Simulation summary

When HfTiPtSe6 [P3m1, No. 156] is calculated with LDA, the density of states N(E) averaged over approximately EF ± 0.2 eV is 0.212 states/eV per atom.

We ran HSE06 on Lu3Zr2N4 [P-3m1, No. 164] (on the lattice of Y3Zr2N4) and found that its density of states N(E) averaged over approximately EF ± 0.2 eV is 0.329 states/eV per atom.

We ran OFR2 on TiNbPt6 [P4/mmm, No. 123] and found that its density of states N(E) averaged over approximately EF ± 0.2 eV is 1.048 states/eV per atom.

We ran WC on CoMoN2 [P63/mmc, No. 194] (on the lattice of CdMoN2) and found that its density of states N(E) averaged over approximately EF ± 0.2 eV is 0.711 states/eV per atom, its spin polarization near EF is -85.19 % and its largest local magnetic moment (spin contribution) is 2.415 μ_B.

We ran r2SCAN on La3As2S [P-3m1, No. 164] and found that its density of states N(E) averaged over approximately EF ± 0.2 eV is 0.320 states/eV per atom, its direction-averaged ωp is 3.598 eV, its ωp (basal plane) is 3.659 eV, its Drude plasma frequency for light polarized along c is 3.472 eV, its direction-averaged resistivity scaling figure of merit (ρ0λ) is 25.69 10⁻¹⁶ Ω m² and its basal-plane ρλ is 24.86 10⁻¹⁶ Ω m².

We ran WC on CuSn2 [Fm-3m, No. 225] (on the lattice of PdSn2) (remark: doubtful) and found that its density of states N(E) averaged over approximately EF ± 0.2 eV is 0.517 states/eV per atom and its average Fermi velocity is 10.60 10⁵ m/s.

When L10 VIr is calculated with AM05, the density of states N(E) averaged over approximately EF ± 0.2 eV is 1.069 states/eV per atom and the average Fermi velocity is 4.535 10⁵ m/s.

When TaW3Mo4 [Pmmm, No. 47] (+1.5% biaxial strain in the (100) plane) is calculated with AM05, the density of states N(E) averaged over approximately EF ± 0.2 eV is 0.547 states/eV per atom.

We ran HISS on ordered Zr2.5Ti0.5Si2 [P4/m, No. 83] and found that its density of states N(E) averaged over approximately EF ± 0.2 eV is 0.570 states/eV per atom.

We ran optB86b-vdW on LaAg2HgSi [I4mm] and found that its density of states N(E) averaged over approximately EF ± 0.2 eV is 0.455 states/eV per atom.

When Ga2Al3N3P2 [R3m, No. 160] (at 5 GPa) is calculated with WC, the density of states N(E) averaged over approximately EF ± 0.2 eV is 0.102 states/eV per atom.

We ran PBEsol on LuZnAl [Imma, No. 74] (on the lattice of LaZnAl) (remark: doubtful: the average over energy may be far from the value at the Fermi level itself, and can even change the other way) and found that its density of states N(E) averaged over approximately EF ± 0.2 eV is 0.697 states/eV per atom.

We ran PBEsol on BaCdCu2P2 [P-3m1, No. 164] and found that its density of states N(E) averaged over approximately EF ± 0.2 eV is 0.134 states/eV per atom, its VRH shear modulus G is 33.43 GPa, its modulus of elasticity (Hill average) is 88.52 GPa, its second-order elastic constant C11 is 167.1 GPa, its second-order elastic constant C12 is 55.74 GPa and its second-order elastic constant C13 is 56.76 GPa.

We ran HSE06 on MgSc3O [Pm-3m, No. 221] (+4.5% shear strain between [110] and [001]) and found that its density of states N(E) averaged over approximately EF ± 0.2 eV is 0.432 states/eV per atom, its E_strain is 9.554 meV atom⁻¹ and its stress in shear is 3.773 GPa.

We ran r²SCAN-L on ScZn2Al3 [P6/mmm, No. 191] and found that its density of states N(E) averaged over approximately EF ± 0.2 eV is 0.469 states/eV per atom.

When ScTiAg [P4/nmm, No. 129] is calculated with LDA, the density of states N(E) averaged over approximately EF ± 0.2 eV is 1.047 states/eV per atom.